Simulation summary

- the reaction Sc(N(CH3)2)* → Sc(CH3NCH2)* + H* on Al/Sc-terminated Al3Sc(111): rev-vdW-DF2 (remark: this method missed its lab check) E_TS − E_IS, with the adsorbed reactant as initial state 0.90 eV
- surface reaction CHCHCHCHC_ads → CHCCHCHC_ads + H_ads on single-crystal Ni(111): RPBE//rev-vdW-DF2 E_TS − E_IS, with the adsorbed reactant as initial state 0.72 eV